According to DFT (r2SCAN), monoclinic Ba2Bi4O9 (#8) has a calculated bandgap of 0.0 eV.